First-principles data

formula	symmetry	functional	direct-transition absorption onset at α = 1 × 10⁴ cm⁻¹ [eV]	theoretical offset of the absorption onset above the band gap [eV]	direct-transition absorption onset at α = 10 × 10⁴ cm⁻¹ [eV]	direct optical absorption coefficient α at λ = 589 nm [per μm]	ideal solar cell efficiency η (thickness L = 0.5 μm, direct absorption) [%]
Mg3K4F10	I4/mmm	r²SCAN shifted to the HSE06 gap	9.28	0.20	10.41	0.00	0.0
GaSrO2Cl	C2/m	r²SCAN shifted to the HSE06 gap	5.56	0.46	6.00	0.00	0.0
CsTaTeO6	P312	r²SCAN shifted to the HSE06 gap	4.69	0.84	5.26	0.00	0.0
strontium hexafluorophosphate	P-4m2	r²SCAN+rVV10 shifted to the HSE06 gap	11.17	0.97	11.50	0.00	0.0